First-principles data

When Ta_5 cluster adsorbed on Al(111) (most stable structure that is 3D or stands on the surface) is calculated with r²SCAN+rVV10, the shortest intracluster Ta–Ta distance is 2.54 Å, the nearest-neighbour distance to surface Al is 2.56 Å, the Σm_Hirshfeld over the cluster atoms (spin only) is 0.4 μB and the E_adh, frozen free-cluster reference (positive = bound) is 10.51 eV.
When Ta_6 cluster adsorbed on Ru(0001) (most stable structure that is 3D or stands on the surface) is calculated with r²SCAN+rVV10, the shortest intracluster Ta–Ta distance is 2.64 Å, the nearest-neighbour distance to surface Ru is 2.35 Å, the cluster net charge from Bader analysis is 3.33 e, the Σm_Hirshfeld over the cluster atoms (spin only) is 0.8 μB and the E_adh, frozen free-cluster reference (positive = bound) is 25.69 eV.
When Ta 4-mer on monolayer hexagonal BN (most stable of the structures adsorbed flat) is calculated with r²SCAN+rVV10, the shortest intracluster Ta–Ta distance is 2.44 Å, the nearest-neighbour distance to surface N is 2.23 Å, the cluster net charge from Bader analysis is 1.27 e, the Σm_Hirshfeld over the cluster atoms (spin only) is 2.0 μB and the E_adh, frozen free-cluster reference (positive = bound) is 3.53 eV.
We ran r²SCAN+rVV10 on Ta_6/ML-WS2 (ML = monolayer) (most stable of the structures adsorbed flat) (remark: the flat form isn't level) and found that its shortest intracluster Ta–Ta distance is 2.50 Å, its nearest-neighbour distance to surface S is 2.34 Å, its cluster net charge from Bader analysis is 2.70 e, its Σm_Hirshfeld over the cluster atoms (spin only) is 0.4 μB and its E_adh, frozen free-cluster reference (positive = bound) is 7.00 eV.
When Ta 6-atom cluster on the bare (001) face of tetragonal W2N (β-Mo2N-type) (most stable of the structures adsorbed flat) is calculated with DFT-PBEsol (remark: the surface is metastable, as it has a lower form), the shortest intracluster Ta–Ta distance is 2.75 Å, the nearest-neighbour distance to surface N is 2.00 Å, the cluster net charge from Bader analysis is 2.00 e, the Σm_Hirshfeld over the cluster atoms (spin only) is 0.0 μB and the E_adh, frozen free-cluster reference (positive = bound) is 28.48 eV.
When Ta3 cluster on defective freestanding 1L-MoS2, with 1 of every 16 top-face S atoms missing (most stable of the structures adsorbed flat) is calculated with r²SCAN+rVV10 (remark: the flat form isn't level), the shortest intracluster Ta–Ta distance is 2.51 Å, the nearest-neighbour distance to surface S is 2.38 Å, the cluster net charge from Bader analysis is 1.78 e, the Σm_Hirshfeld over the cluster atoms (spin only) is 0.8 μB and the E_adh, frozen free-cluster reference (positive = bound) is 8.24 eV.
When a 4-atom Ta cluster on Co(0001) (lowest flat-lying form) is calculated with RPBE, the shortest intracluster Ta–Ta distance is 2.66 Å, the nearest-neighbour distance to surface Co is 2.31 Å, the cluster net charge from Bader analysis is 1.73 e, the Σm_Hirshfeld over the cluster atoms (spin only) is 0.2 μB and the E_adh, frozen free-cluster reference (positive = bound) is 13.43 eV.
When Ta_5 on hydroxylated α-Al2O3(0001) (15.3 bridging OH nm⁻²) (most stable of the structures adsorbed flat) is calculated with r²SCAN+rVV10 (remark: the flat form isn't level), the shortest intracluster Ta–Ta distance is 2.37 Å, the nearest-neighbour distance to surface O is 2.21 Å, the cluster net charge from Bader analysis is 0.33 e, the Σm_Hirshfeld over the cluster atoms (spin only) is 0.9 μB and the E_adh, frozen free-cluster reference (positive = bound) is 3.33 eV.
When a supported Ta_3 cluster on bare c-TaN(100) with a distorted substrate (most stable of the structures adsorbed flat) is calculated with DFT-PBEsol (remark: a soft, vacancy-free slab, unlike the real crystal), the shortest intracluster Ta–Ta distance is 2.62 Å, the nearest-neighbour distance to surface N is 1.99 Å, the cluster net charge from Bader analysis is 0.86 e, the Σm_Hirshfeld over the cluster atoms (spin only) is 0.0 μB and the E_adh, frozen free-cluster reference (positive = bound) is 13.12 eV.
We ran r²SCAN+rVV10 on Ta_5/ML-WSe2 (ML = monolayer) (most stable of the structures adsorbed flat) (remark: the flat form isn't level) and found that its shortest intracluster Ta–Ta distance is 2.39 Å, its nearest-neighbour distance to surface Se is 2.48 Å, its cluster net charge from Bader analysis is 1.57 e, its Σm_Hirshfeld over the cluster atoms (spin only) is 0.8 μB and its E_adh, frozen free-cluster reference (positive = bound) is 4.53 eV.